DD-PBE0 on HSE06 geometries run on zinc-blende GaAs in F-43m, interstitial Ta, charge +2, spin 3/2, about Td symmetry, nucleus: As with 4 Ga at 2.37 to 2.47 Å, 5.05 Å from the atom with the most spin, mean of 4 alike (remark: the isotropic part lacks core polarization) finished: ⁷⁵As isotropic hyperfine coupling constant a_iso = 12.0 MHz, axial component T of the As-75 hyperfine tensor (A∥ = a_iso + 2T) = 0.44 MHz